Computed values

Compound, Symmetry, Case, Theory, Remark, Result
"single layer PbGeS2 of SnS type (upper: Ge and S, lower: Pb and S)", -, "PE phase, fully optimized cell", DFT (PBEsol), not checked against measurements, energy referenced to the polar state 87.82 meV per 4-atom cell
"AlN(10-10), with one OH on each top Al and one H on each top N", -, "etch step *Al + *OH + HF(g) + NH3(g) → *Al-F + H2O(g) + NH3(g) (HF turning OH into H2O, with NH3 as the proton's relay), 0.93 nm² cell", r²SCAN+rVV10, "the saddle covers only a later part of the step; the surface is metastable, as it has a lower form; so low a frequency is only rough", transition-state imaginary frequency ν‡ (lower limit) 127 1/cm
"HCHO adsorbed on the ZrAl3(110) surface, D0₂₃ structure, Al-terminated", -, -, optB88-vdW//rev-vdW-DF2, the same calculation in rev-vdW-DF2 missed its lab check on binding energies, Gibbs adsorption energy within the harmonic approximation at 200 °C and 10 Pa -0.69 eV; Gibbs adsorption energy within the harmonic approximation at 300 °C and 10 Pa -0.44 eV; Gibbs adsorption energy within the harmonic approximation at 400 °C and 10 Pa -0.19 eV
ZrC, Fm-3m, "K migration by the vacancy mechanism, on Zr's site, paired with a vacancy of Zr, rich limits set by the pure elements or spontaneous vacancies, ignoring other compounds", r2SCAN meta-GGA, this method missed its lab check; a lower path may be missing; diffusion in real samples may be far faster, diffusion activation energy at the equilibrium vacancy concentration under Zr-rich conditions 7.52 eV; diffusion activation energy at the equilibrium vacancy concentration under C-rich conditions 6.38 eV
amorphous 1:3:6 indium-gallium-zinc oxide, -, "O atom (bonded to 2 Ga and 1 Zn; 2.48 Å from the defect) at an O vacancy (charge 0; the missing O was bonded to 1 Ga and 3 Zn; nearest metals Ga at 1.4 Å, Zn at 1.7 Å, Zn at 1.8 Å, Zn at 2.5 Å and Zn at 3.5 Å)", r2SCAN meta-GGA, such values missed their lab check; a learned potential made the glass, ¹⁷O quadrupolar coupling constant C_Q 4.99 MHz; EFG asymmetry parameter η 0.63
Al3Sc, Pm-3m, "randomly placed Ag atoms on Al sites, 2.9 per 100 lattice sites, or 4% of the Al sites", r²SCAN on PBEsol geometries, -, DOS at EF 0.30 states/(eV atom)
bare (10-10) facet of hexagonal wurtzite ZnO, -, "C atom (in C2H5; bonded to 2 H and C, and to Zn of the surface) of the adsorbed product of the step ZnEt2 → ZnEt* + Et*, adsorbed at a surface density of 0.75 × 10¹⁴ per cm²", r²SCAN ΔSCF on r²SCAN+rVV10 geometries, not checked against measurements; the product may have lower forms, "C 1s BE shift from C bonded to 2 H, C and Zn in gaseous ZnEt2 -1.27 eV; initial-state contribution to the C 1s core-level shift relative to C bonded to 2 H, C and Zn in gas-phase ZnEt2 0.20 eV; final-state (screening) part of the C 1s shift (relative to C bonded to 2 H, C and Zn in gaseous ZnEt2) -1.47 eV"
individual Au adatom on Co(0001) at +3% (tensile) in-plane biaxial strain, -, -, RPBE, not checked against measurements, "ΔE_hop, easy direction 0.084 eV"
CH4 on NH2-functionalized α-cristobalite SiO2(101) (4.9 NH2 per nm²), -, "adsorbed as the whole molecule, 0.61 per square nanometre", r²SCAN+rVV10, "the surface is metastable, as it has a lower form", "net atoms-in-molecules (Bader) charge on the adsorbate 0.00 e; adsorption-induced change in vacuum level, ΔE_vac 0.04 eV"
interstitial C near the interface of HfO2/SiO2 on Si(001) (model 2), -, "0.1 Å into the amorphous SiO2 from interface 3, the second interface of SiO2 with HfO2, bonded to 2 O + 1 Si at charge +2, bonded to 1 Hf + 1 O + 1 Si at charge -1", HSE06 hybrid DFT, one site in one model; a metastable level; includes a wider rearrangement of the stack; not converged with the cell's size; this method missed its lab check, "total mass-weighted displacement, +2/+1 4.7 amu^½ Å"
Ni3Si (nickel silicide), Pm-3m, "solute Ir atoms, chemical potentials bounded by the elemental phases or spontaneous vacancy formation, competing compounds not considered", PBEsol on r²SCAN geometries, the same calculation in r2SCAN missed its lab check, "activation energy for Ni-vacancy-mediated diffusion at equilibrium under Ni-rich conditions, referenced to the most stable site 2.91 eV; equilibrium activation energy for diffusion by the Ni vacancy mechanism, relative to its most stable site (Si-rich limit) 2.20 eV"
bare TiN(100) modified by 3:1 Cl-for-N replacement (2.8/nm²), -, "recoil ejection of TiCl2 from the surface, 11.29 eV outward normal kick, whole TiCl2 moiety with shared ligands, anchored by 3 Ti-N and 5 Cl-Ti bonds, Ti 2.69 Å below the highest atom, 0.71 nm² cell, 0 K, 1 trajectory", r²SCAN molecular dynamics, -, force on TiCl2 at 133.52 fs (positive back toward the surface) 0.61 eV/Å; force on TiCl2 at 161.01 fs (positive back toward the surface) 0.87 eV/Å; force on TiCl2 at 191.89 fs (positive back toward the surface) 0.75 eV/Å; force on TiCl2 at 227.66 fs (positive back toward the surface) 0.69 eV/Å; force on TiCl2 at 269.77 fs (positive back toward the surface) 0.65 eV/Å; force on TiCl2 at 320.02 fs (positive back toward the surface) 0.20 eV/Å